{"compound": "Zn25Fe2Se27", "space_group": "R3m", "system": "far pair", "method": "GAM", "remark": "doubtful: it includes the strain energy of another functional's geometry", "pair interaction energy E_int (negative values indicate attraction) [eV]": -0.032}
{"compound": "KCeSe4", "space_group": "P4/nbm", "system": "(100) surface, 6.3 Å film", "method": "r2SCAN", "maximum site-projected spin moment [μ_B]": 0.923}
{"compound": "InAlS2", "space_group": "C2/m", "method": "rMS-RPBEl", "near-Fermi-level density of states (DOS, window half-width ≈ 0.4 eV) [states/eV per atom]": 0.063}
{"compound": "Cu2Te2O5Cl2", "space_group": "P-4, #81", "system": "S_Cl, 25% S", "method": "TASK", "remark": "not the ground state; doubtful: the moment doesn't fit the electron count, so bands are partly filled on this k-mesh", "net spin magnetisation per cell [μ_B]": 1.985, "maximum site-projected spin moment [μ_B]": 0.616}